Simulation summary

With r²SCAN, we obtain for strontium rhodium oxide (SrRhO3) (Pnma, orthorhombic) a ρλ along the worst axis of 34.0 ×10⁻¹⁶ Ω m² and a current spin polarisation P of -100 %.